Relaxed structures from a DFT study of Be on In's site at the perfect screw dislocation in InP (F-43m)

They can include metastable forms and reference structures, such as a clean host or a free molecule. Learned potentials proposed many of the starting structures, and made any amorphous part.

The defect in the dipole's cell (BeIn287P288, charge -1), relaxed in r2SCAN:
576
Lattice="22.1075 -20.4519 2.0873 21.4886 20.4519 -2.0897 0 0 16.707" pbc="T T T"
In 31.323 10.633 -1.023
P 14.397 9.726 -0.793
P 28.899 9.836 -0.801
In 14.391 7.171 -0.703
P 26.49 6.436 -0.613
P 21.65 9.806 -0.569
In 16.804 10.595 -0.633
In 24.06 10.676 -0.615
P 16.802 13.151 -0.595
In 26.463 14.103 -0.638
P 19.252 6.377 -0.543
In 21.661 7.248 -0.525
P 24.051 13.236 -0.539
In 19.205 14.025 -0.505
In 19.284 3.824 -0.384
P 19.183 16.578 -0.337
In 21.579 17.463 -0.32
In 42.354 0.418 0.035
P 21.489 20.009 -0.019
In 6.019 0.498 0.109
P 26.82 -3.735 0.406
In 14.702 -3.075 0.412
P 5.916 3.038 0.417
In 29.246 -2.804 0.503
In 37.381 3.74 0.454
P 34.977 2.842 0.64
P 12.35 -4.049 0.738
In 8.324 3.853 0.678
In 12.286 -6.569 0.82
P 8.328 6.42 0.782
P 31.628 -7.204 0.858
In 32.547 7.198 0.915
P 10.748 9.785 1.017
P 32.549 9.768 1.025
In 10.746 7.221 1.13
P 9.839 -7.256 1.183
In 34.018 -6.33 1.237
P 30.126 6.409 1.209
In 13.169 10.605 1.25
P 33.962 -3.742 1.34
In 30.141 3.849 1.252
In 27.698 10.689 1.321
P 13.231 2.891 1.379
P 15.615 6.341 1.421
P 27.698 13.256 1.414
P 11.151 -0.614 1.522
In 18.026 7.205 1.53
In 25.285 7.28 1.484
P 18.018 9.763 1.47
P 25.28 9.84 1.461
In 20.427 10.634 1.522
In 15.573 14.015 1.474
P 4.943 -3.788 1.646
In 36.403 -3.014 1.645
In 7.341 -2.879 1.566
P 27.725 3.03 1.608
In 15.629 3.782 1.582
P 22.875 6.408 1.569
P 20.415 13.191 1.582
In 22.822 14.064 1.57
P 20.497 2.967 1.734
In 22.899 3.85 1.722
P 22.788 16.618 1.75
P 36.202 -0.474 2
P 25.42 -0.398 2.04
In 13.461 0.383 2.003
In 27.819 0.481 1.973
P 18.209 -0.465 2.111
In 20.605 0.422 2.059
In 38.644 0.382 2.104
In 2.378 0.456 2.086
P 7.236 -0.356 2.175
P 20.798 -17.485 2.41
In 23.199 -16.598 2.415
P 23.122 -3.824 2.383
In 18.287 -3.015 2.384
In 25.53 -2.934 2.436
P 15.887 -3.896 2.526
P 38.63 2.924 2.508
In 4.714 3.88 2.522
P 23.179 -14.042 2.565
In 18.317 -13.264 2.607
In 25.586 -13.168 2.643
In 20.734 -9.821 2.612
P 20.735 -7.261 2.556
In 23.144 -6.378 2.563
P 15.908 -14.143 2.714
P 18.325 -10.701 2.668
P 25.59 -10.608 2.669
P 28.01 -7.165 2.716
In 15.893 -6.453 2.665
P 30.477 -3.737 2.698
In 11.038 -3.023 2.698
In 27.998 -9.723 2.809
In 31.428 0.373 2.819
P 9.552 3.126 2.839
In 33.732 3.741 2.835
In 13.481 -9.872 2.885
P 13.489 -7.313 2.921
In 30.43 -6.299 2.905
P 33.774 6.32 2.953
In 9.484 0.589 3.089
In 31.331 10.651 3.151
P 35.276 -7.292 3.3
In 8.628 -6.338 3.317
P 31.334 2.966 3.291
P 11.982 6.351 3.27
In 28.931 7.239 3.348
In 11.988 3.779 3.391
P 14.378 9.769 3.386
P 28.916 9.812 3.374
P 8.664 -3.761 3.517
In 32.824 -2.887 3.526
In 14.392 7.206 3.476
In 16.794 10.613 3.542
In 26.46 14.093 3.532
P 19.243 6.359 3.635
P 26.503 6.436 3.562
P 21.645 9.796 3.608
In 24.056 10.667 3.562
P 16.783 13.171 3.576
P 24.049 13.226 3.636
P 37.665 -3.883 3.705
P 16.854 2.921 3.719
In 26.524 3.879 3.693
In 21.652 7.237 3.651
In 19.192 14.039 3.673
In 3.701 -2.951 3.781
In 40.064 -3.012 3.844
P 24.121 3.003 3.82
In 19.264 3.801 3.795
P 19.159 16.594 3.842
In 21.56 17.474 3.863
P 39.982 -0.463 4.117
P 21.839 -0.437 4.149
P 29.118 -0.334 4.054
In 16.901 0.383 4.135
In 24.23 0.455 4.116
P 14.461 -0.488 4.249
P 3.531 -0.416 4.166
In 42.374 0.42 4.167
P 21.453 20.021 4.169
In 35.177 0.343 4.265
In 5.904 0.456 4.25
P 24.422 -17.449 4.483
In 19.551 -16.653 4.518
P 19.508 -3.87 4.478
In 21.91 -2.983 4.452
In 19.524 -6.425 4.641
P 26.747 -3.782 4.576
In 14.636 -3.035 4.587
In 29.14 -2.841 4.633
P 5.94 3.02 4.595
In 37.399 3.768 4.65
P 19.544 -14.093 4.679
P 26.8 -14.016 4.737
In 21.952 -13.212 4.659
P 21.953 -10.653 4.703
In 24.363 -9.775 4.744
P 17.119 -7.304 4.737
P 24.362 -7.217 4.672
In 14.696 -13.296 4.84
In 17.115 -9.862 4.771
In 26.773 -6.335 4.771
P 32.866 -0.566 4.82
P 35.009 2.88 4.844
In 29.208 -13.161 4.923
P 14.711 -10.737 4.929
P 29.208 -10.606 4.914
P 12.195 -3.783 4.887
In 8.323 3.967 4.9
P 31.637 -7.238 5.036
In 12.231 -6.379 4.987
P 8.313 6.5 4.972
In 32.542 7.193 5.084
In 31.629 -9.793 5.151
P 10.749 9.797 5.198
P 32.546 9.765 5.197
In 10.752 7.236 5.305
P 9.834 -7.228 5.363
In 34.081 -6.533 5.404
P 30.137 6.357 5.407
P 34.133 -4.022 5.47
In 30.156 3.763 5.452
In 13.169 10.606 5.469
In 27.691 10.68 5.481
P 13.213 2.829 5.59
P 15.606 6.32 5.591
P 18.015 9.759 5.638
P 25.276 9.829 5.636
P 27.681 13.241 5.588
In 7.364 -2.925 5.717
P 22.874 6.403 5.743
In 18.018 7.197 5.703
In 25.285 7.268 5.657
In 20.425 10.634 5.694
In 15.575 13.998 5.673
In 22.827 14.07 5.741
P 4.951 -3.803 5.816
In 36.478 -3.065 5.827
P 27.724 3.023 5.787
In 15.614 3.753 5.768
P 20.418 13.194 5.75
P 20.5 2.965 5.905
In 22.904 3.847 5.891
P 22.799 16.627 5.916
In 9.459 0.552 6.043
In 27.843 0.476 6.085
P 18.208 -0.478 6.203
P 36.556 -0.527 6.205
P 25.428 -0.396 6.236
In 20.597 0.417 6.188
P 7.119 -0.416 6.302
In 38.882 0.4 6.279
In 2.361 0.455 6.299
In 13.359 0.345 6.436
In 18.274 -3.023 6.539
P 20.795 -17.486 6.576
In 23.195 -16.605 6.583
P 23.119 -3.826 6.574
In 25.524 -2.932 6.623
P 23.179 -14.049 6.737
P 20.734 -7.258 6.741
In 23.143 -6.38 6.745
P 15.876 -3.909 6.656
P 38.677 2.93 6.679
In 4.709 3.878 6.673
In 18.326 -13.251 6.787
In 25.586 -13.173 6.82
P 25.582 -10.617 6.844
In 20.737 -9.817 6.794
In 15.89 -6.465 6.822
P 30.415 -3.787 6.835
P 15.921 -14.121 6.906
P 18.329 -10.691 6.853
P 27.99 -7.201 6.888
In 13.477 -9.874 7.021
In 27.995 -9.756 6.982
P 13.478 -7.313 7.017
P 9.54 2.989 6.968
In 33.735 3.756 7.026
In 30.405 -6.339 7.064
In 11.043 -3.131 7.13
P 32.99 -0.632 7.09
P 33.765 6.333 7.134
In 31.323 10.634 7.326
P 11.967 6.343 7.442
In 8.608 -6.36 7.505
In 32.849 -3.146 7.469
In 11.939 3.778 7.543
In 28.909 7.266 7.493
P 28.902 9.825 7.541
P 35.27 -7.292 7.564
P 11.153 -0.613 7.611
P 31.335 2.961 7.575
P 14.394 9.728 7.564
P 8.614 -3.799 7.729
P 26.498 6.422 7.736
In 14.39 7.172 7.652
In 16.803 10.594 7.721
In 24.061 10.675 7.735
In 26.465 14.1 7.71
P 19.253 6.375 7.809
In 21.663 7.246 7.826
P 21.65 9.805 7.783
P 16.8 13.15 7.759
P 24.051 13.235 7.813
P 37.664 -3.904 7.932
In 3.715 -2.938 7.949
P 16.888 2.934 7.899
In 26.524 3.862 7.883
In 19.203 14.027 7.85
In 40.057 -3.018 8.045
P 24.113 3.002 7.998
In 19.286 3.822 7.968
P 19.18 16.581 8.019
In 21.577 17.465 8.036
In 35.163 0.325 8.206
P 3.613 -0.398 8.344
P 21.777 -0.434 8.324
P 28.923 -0.411 8.275
In 17.113 0.405 8.307
In 24.175 0.453 8.277
P 21.483 20.011 8.344
P 14.778 -0.532 8.4
P 39.986 -0.475 8.385
In 42.366 0.42 8.388
In 6.015 0.498 8.463
In 21.882 -2.981 8.626
In 31.268 0.539 8.564
P 24.413 -17.446 8.66
In 19.581 -16.633 8.697
P 19.479 -3.864 8.652
In 21.965 -13.207 8.833
In 19.508 -6.42 8.818
P 26.754 -3.797 8.757
In 14.704 -3.075 8.765
In 29.17 -2.914 8.847
P 5.914 3.038 8.771
In 37.405 3.748 8.807
P 19.56 -14.08 8.855
P 26.802 -14.016 8.915
P 21.959 -10.651 8.88
In 17.102 -9.853 8.949
In 24.368 -9.778 8.922
P 17.099 -7.291 8.917
P 24.362 -7.222 8.851
In 26.773 -6.348 8.947
In 14.688 -13.268 9.018
P 35.011 2.828 8.992
In 8.323 3.853 9.032
In 29.205 -13.141 9.134
P 14.687 -10.699 9.106
P 29.212 -10.588 9.106
P 12.351 -4.048 9.091
P 8.327 6.42 9.137
P 31.629 -7.211 9.213
In 12.287 -6.568 9.172
In 31.638 -9.776 9.334
In 32.556 7.22 9.268
P 10.747 9.783 9.374
P 32.553 9.786 9.381
P 9.84 -7.256 9.535
In 10.745 7.218 9.485
In 34.029 -6.373 9.606
In 30.13 3.954 9.637
P 30.117 6.49 9.584
In 13.17 10.597 9.615
P 33.989 -3.789 9.72
P 13.231 2.891 9.732
In 27.7 10.686 9.664
P 15.616 6.34 9.774
In 25.29 7.276 9.83
P 18.019 9.761 9.823
P 25.282 9.836 9.81
P 27.699 13.254 9.762
In 15.578 14.002 9.837
In 7.341 -2.88 9.918
P 11.153 -0.614 9.874
In 15.629 3.78 9.935
P 22.879 6.405 9.92
In 18.027 7.203 9.882
In 20.428 10.633 9.873
P 20.417 13.19 9.934
In 22.823 14.064 9.922
P 4.943 -3.79 9.997
In 36.426 -3.041 10.009
P 27.744 3.018 9.969
P 20.5 2.966 10.088
In 22.904 3.847 10.075
P 22.788 16.617 10.104
In 27.713 0.455 10.33
P 36.268 -0.498 10.381
P 25.338 -0.414 10.414
In 13.464 0.382 10.356
In 20.61 0.422 10.418
In 2.374 0.456 10.445
P 18.213 -0.464 10.467
P 7.235 -0.357 10.527
In 38.693 0.383 10.466
P 23.102 -3.834 10.74
In 18.29 -3.014 10.739
P 20.803 -17.483 10.76
In 23.202 -16.597 10.768
In 25.506 -2.949 10.792
P 23.18 -14.042 10.919
P 20.728 -7.265 10.911
In 23.135 -6.386 10.918
P 15.889 -3.892 10.88
P 38.648 2.925 10.862
In 4.714 3.88 10.877
In 18.325 -13.26 10.96
In 25.587 -13.171 10.998
P 18.326 -10.699 11.021
P 25.589 -10.611 11.024
In 20.734 -9.823 10.967
In 15.896 -6.449 11.019
P 15.918 -14.137 11.066
P 28.004 -7.173 11.071
P 30.457 -3.745 11.055
In 11.04 -3.022 11.051
In 13.486 -9.86 11.239
In 27.997 -9.73 11.166
P 9.551 3.125 11.192
In 33.784 3.765 11.177
P 13.492 -7.304 11.276
In 30.426 -6.315 11.259
P 33.784 6.338 11.304
In 9.484 0.588 11.441
In 31.272 0.598 11.478
In 31.333 10.661 11.507
P 11.983 6.349 11.624
P 35.279 -7.3 11.679
In 8.629 -6.337 11.668
P 31.344 3.137 11.713
In 11.988 3.778 11.745
In 28.909 7.281 11.72
P 14.381 9.764 11.746
P 28.91 9.844 11.736
In 14.393 7.201 11.831
P 8.665 -3.761 11.869
In 32.822 -2.998 11.898
P 26.497 6.437 11.916
In 16.798 10.607 11.898
In 24.058 10.666 11.912
P 16.789 13.164 11.937
In 26.463 14.091 11.882
In 26.525 3.879 12.043
P 19.244 6.358 11.987
In 21.653 7.236 12.001
P 21.648 9.795 11.959
P 24.051 13.225 11.987
In 19.197 14.035 12.029
P 37.672 -3.897 12.075
In 3.702 -2.953 12.133
P 16.854 2.92 12.072
In 19.264 3.8 12.147
In 40.067 -3.016 12.206
P 24.122 3.006 12.178
P 19.163 16.59 12.201
In 21.563 17.472 12.218
P 29.028 -0.334 12.422
P 39.974 -0.469 12.503
P 3.531 -0.417 12.521
P 21.834 -0.435 12.521
In 16.903 0.383 12.49
In 42.368 0.419 12.536
In 24.222 0.461 12.509
P 21.455 20.019 12.53
P 14.462 -0.487 12.603
In 35.244 0.371 12.612
In 5.904 0.456 12.604
P 24.421 -17.448 12.838
P 19.508 -3.868 12.836
In 21.909 -2.982 12.815
In 19.565 -16.649 12.873
P 26.739 -3.776 12.93
In 14.637 -3.033 12.941
P 5.94 3.02 12.95
P 19.55 -14.09 13.034
In 21.957 -13.209 13.014
P 24.361 -7.214 13.026
In 19.525 -6.423 12.998
In 29.135 -2.856 13.004
In 37.42 3.774 13.003
P 26.8 -14.016 13.093
P 21.955 -10.65 13.058
In 17.12 -9.857 13.125
In 24.365 -9.772 13.098
P 17.121 -7.3 13.092
In 26.771 -6.332 13.124
P 32.919 -0.585 13.068
In 14.709 -13.285 13.19
P 12.196 -3.779 13.242
P 35.025 2.885 13.194
In 29.208 -13.16 13.279
P 14.716 -10.728 13.283
P 29.208 -10.605 13.272
In 12.232 -6.375 13.343
In 8.323 3.967 13.254
P 8.314 6.5 13.327
P 31.632 -7.235 13.394
In 32.546 7.203 13.441
In 31.629 -9.793 13.507
P 10.75 9.798 13.552
P 32.548 9.772 13.551
P 9.834 -7.22 13.718
In 10.753 7.236 13.659
In 34.072 -6.528 13.776
P 30.127 6.414 13.78
In 13.169 10.609 13.824
In 27.685 10.693 13.846
P 34.117 -4.006 13.877
P 13.213 2.828 13.943
In 30.128 3.848 13.878
P 15.609 6.316 13.945
P 27.679 13.25 13.947
In 25.28 7.274 14.011
P 18.018 9.756 13.993
P 25.274 9.833 13.99
In 20.428 10.631 14.047
In 15.576 13.999 14.028
In 7.365 -2.925 14.069
P 27.716 3.041 14.149
In 15.615 3.751 14.122
P 22.871 6.407 14.097
In 18.02 7.195 14.056
P 20.423 13.19 14.104
In 22.831 14.068 14.094
P 4.953 -3.805 14.167
In 36.479 -3.069 14.187
In 22.899 3.852 14.246
P 20.497 2.967 14.259
P 22.804 16.624 14.269
In 9.46 0.552 14.395
In 27.888 0.507 14.545
P 18.205 -0.477 14.562
P 36.496 -0.537 14.606
P 25.47 -0.381 14.613
In 20.592 0.419 14.554
P 7.12 -0.417 14.655
In 38.839 0.391 14.658
In 2.361 0.455 14.655
In 13.358 0.345 14.789
P 20.797 -17.486 14.935
In 23.197 -16.604 14.94
P 23.134 -3.815 14.932
In 18.274 -3.022 14.896
P 15.876 -3.909 15.011
In 25.541 -2.919 14.993
P 38.671 2.926 15.04
In 4.709 3.879 15.027
P 23.18 -14.047 15.094
In 18.331 -13.248 15.142
In 20.742 -9.812 15.15
P 20.742 -7.253 15.097
In 23.151 -6.371 15.103
In 25.586 -13.169 15.176
P 18.333 -10.688 15.208
P 25.583 -10.612 15.199
P 27.989 -7.192 15.241
In 15.891 -6.465 15.178
P 30.398 -3.78 15.185
P 15.923 -14.118 15.258
In 27.994 -9.749 15.339
P 32.761 -0.502 15.331
P 9.541 2.989 15.322
In 13.479 -9.871 15.376
P 13.479 -7.311 15.372
In 30.401 -6.333 15.424
In 33.687 3.713 15.365
In 11.043 -3.13 15.484
P 33.746 6.297 15.482
In 32.795 -3.036 15.818
P 11.968 6.344 15.796
P 35.269 -7.288 15.922
In 8.608 -6.357 15.862
P 31.309 2.796 15.879
In 11.94 3.778 15.896
In 28.901 7.281 15.877
P 11.151 -0.613 15.966
P 8.614 -3.797 16.084
Be 31.099 0.658 16.123
In 26.506 3.879 16.238
P 37.661 -3.903 16.291
In 3.719 -2.939 16.301
P 16.886 2.934 16.254
In 40.054 -3.021 16.4
P 24.103 3.005 16.351
In 35.009 0.352 16.547
In 24.194 0.457 16.646
P 39.971 -0.479 16.746
P 3.619 -0.399 16.695
P 21.791 -0.43 16.681
P 29.226 -0.257 16.652
In 17.107 0.406 16.662
P 14.774 -0.533 16.755
P 24.413 -17.447 17.016
P 19.484 -3.863 17.007
In 21.888 -2.977 16.983
In 19.578 -16.635 17.054
P 19.56 -14.08 17.211
In 21.966 -13.202 17.189
P 21.968 -10.642 17.235
P 24.388 -7.197 17.205
In 19.509 -6.421 17.173
P 26.804 -14.014 17.269
In 17.097 -9.861 17.304
In 24.377 -9.758 17.277
P 17.099 -7.297 17.271
In 26.801 -6.3 17.302
In 14.672 -13.289 17.372
In 29.206 -13.138 17.487
P 14.681 -10.716 17.459
P 29.214 -10.584 17.459
In 31.64 -9.769 17.687
